compound, system, method, remark, "minimum segregation energy over all sites, relative to a substitutional site in bulk Mo (negative if bound) [eV]"
Cr at the Σ17 (530)[001] symmetric tilt boundary in bcc Mo, 1 solute atom per 0.87 nm², PBEsol, the same calculation in r2SCAN missed its lab check, -0.41